Simulation summary

hybrid DFT (HSE06) predicts that a neutral interstitial B atom (Bᵢ) in tetragonal Mn₃V₂Ta in No. 123 (24-atom host supercell) has a density of states within about 0.4 eV of the Fermi level of 0.261 states/eV per atom.

r2SCAN+D3(BJ) predicts that Te substituting for S (site 1 of 5) in 15R-ZnS in R3m (1 in 15) has a substitution energy of 1.5 eV.

DFT (r2SCAN) predicts that a neutral Ta vacancy (site 2 of 3) in Ta3CrAl2C2 in P3m1 (32-atom cell) has a density of states within about 0.4 eV of the Fermi level of 0.423 states/eV per atom.

rMS-RPBEl gives a freestanding sheet of ordered GeSe₀.₁₂₅S₀.₃₇₅Te₀.₅ a calculated band gap of 0.7 eV.

vdW-DF predicts that triclinic Ni₂Pd₁₃ in No. 2 has a density of states within about 0.4 eV of the Fermi level of 1.569 states/eV per atom, a spin polarisation near the Fermi level of -33.35 % and a largest spin moment on one atom of 0.974 μB.

MACE-MPA-0 (machine-learned potential) gives tetragonal Fe₂Ti₅Ta in No. 115 a shear modulus (Hill average) of 29.25 GPa, a Young's modulus (Hill average) of 81.58 GPa, a highest zone-centre vibration of the computed cell of 260.9 cm⁻¹, a Poisson's ratio (Hill average) of 0.395, a longitudinal speed of sound in a polycrystal of 4.796 km/s and a transverse speed of sound in a polycrystal of 2.002 km/s.

MACE-MPA-0 (machine-learned potential) predicts that Cs4Cl3Br in I4/mmm has a volume of 45 Å³/atom.

rev-vdW-DF2 predicts that a (110) slab of monoclinic NbTi₂C in No. 12 (film thickness 10.3 Å) (remark: doubtful: it includes the strain energy of another functional's geometry) has a surface energy of 2.5 J/m2.